When SrGdRh4 (100) (F-43m, #216) is calculated with r2SCAN, the γ_surf is 1.51 J m-2.

When the (101) surface of AgCdInSe3 (Cc) is calculated with r2SCAN+rVV10, the γ_surf is 0.48 J m-2.

When a (110)-oriented surface of Er2Ti2O7 (erbium titanate) (Fd-3m, #227) is calculated with r2SCAN, the γ_surf is 1.35 J m-2.

When Hf3SnN2 (20-21) (P6_3/mmc, #194) is calculated with r2SCAN, the γ_surf is 1.63 J m-2.

We ran r2SCAN on Ni13Zn3 (103) (I4/mmm, #139) and found that its γ_surf is 2.11 J m-2.

When Zn3Sb2O8 (001) (C2/c, #15) is calculated with r2SCAN, the γ_surf is 0.87 J m-2.

We ran r2SCAN on the (110) surface of Zr4PdGa (I422) and found that its γ_surf is 1.84 J m-2.

When PbBi11F36 (10-1) (C2, #5) is calculated with r2SCAN, the γ_surf is 0.54 J m-2.